GGA-PBEsol predicts that AgNb5 (space group Cmmm, no. 65) (remark: without LO-TO splitting) has a maximum zone-center phonon frequency (no LO-TO splitting) of 230 cm^-1.
GGA-PBEsol gives SnZn2PtBa (space group I4mm, no. 107) a heat of formation of -0.50 eV per atom.